Simulation summary

Task: estimate the PBEsol result for Ga3B3As4Sb2 (space group P3m1) (-3.6% biaxial strain in the (0001) plane).
Answer: cell volume per atom 18.7 Å³ per atom

Task: estimate the r2SCAN result for YPt2Ge2 (space group P4/nmm) (at 12 GPa).
Answer: cell volume per atom 17.1 Å³ per atom